DFT results

When hydrogen at an interstitial site neighboring a native oxygen interstitial in C-type Y₂O₃ (charge 0, spin 1/2, about C1 symmetry, nucleus: Y with 7 O at 2.25 to 2.47 Å, 2.47 Å from the atom with the most spin) is calculated with PBEsol on HSE06 geometries (remark: this charge is never the stable one; the isotropic part lacks core polarization), the ⁸⁹Y isotropic hyperfine coupling constant is 0.61 MHz and the Y-89 axial HFCC b (A∥ = a_iso + 2b) is -1.29 MHz.